formula & symmetry & system & theory & remark & result \\
\hline
HfZr & - & (11-20) slab, about 8 Å thick, with Al for the outermost Hf & DFT-PBEsol & - & near-Fermi-level density of states (DOS, window half-width ≈ 0.2 eV) 1.288 states/eV per atom \\
cubic SiV3 & - & Sb incorporated on the Si sublattice, 1 in 8 & DFT-r2SCAN & - & near-Fermi-level density of states (DOS, window half-width ≈ 0.4 eV) 1.124 states/eV per atom \\
Ni3Sn & Pmmn, no. 59 & (100) surface, 6.3 Å film & DFT (LDA) & doubtful: it includes the strain energy of another functional's geometry & surface energy σ 1.91 J m⁻² \\
CdMgTe2 & P3m1 & (11-20) surface, 9.1 Å film & DFT (LDA) & - & ionization energy 5.82 eV \\
Ba2O3Pd & - & (100) slab, about 10 Å thick & DFT-r2SCAN & - & WF 2.36 eV \\
SnSiO4 & F222 & - & DFT-PBE & - & atomic volume 17.8 A^3/atom \\
Hf3ZrO8 & I-42m & - & DFT-PBE & - & ε(0) 139.6 \\
B2 AlNi & Pm-3m, no. 221 & (110) surface, 8.1 Å film & DFT-PBEsol & - & surface energy σ 1.81 J m⁻² \\